First-principles data

Calculations on the reaction Ru(CH2CHCH2)2(cod)* + O* → Ru(cyclo[CCH2CH2CHCHCH2CH2CH])(CH2CHCH2)2* + OH* on Ru(0001) precovered with 7.5 O per nm² (1.59 nm² cell, cod: 1,5-cyclooctadiene) with rev-vdW-DF2 (remark: this method missed its lab check on clean surfaces' barriers; the barrier may be too high, as the path starts above the reactants' lowest state; the clean surface's cell may differ in width) yield a change in transition-state energy from the clean surface, with both energies relative to the gas of 1.22 eV.